Computed values

cubic nickel oxide (space group No. 225) by PBE0 -> frequency of the highest optical mode at Γ with LO–TO splitting 593 cm-1, Γ-point LO phonon wavenumber 593 cm-1 [experiment: zone-centre LO phonon 580 cm⁻¹]
zero-dimensional perovskite tetracesium lead hexabromide (space group No. 167) by r2SCAN+D3 -> frequency of the highest optical mode at Γ with LO–TO splitting 129 cm-1
monoclinic CuO (space group C2/c) by optB86b-vdW (remark: the same as without the splitting, since it is a metal in optB86b-vdW) -> frequency of the highest optical mode at Γ with LO–TO splitting 527 cm-1
zinc oxide by r2SCAN, harmonic -> frequency of the highest optical mode at Γ with LO–TO splitting 567 cm-1 [experiment: zone-centre LO phonon 583 cm⁻¹ (wurtzite, E1, bulk sample, Raman spectroscopy)]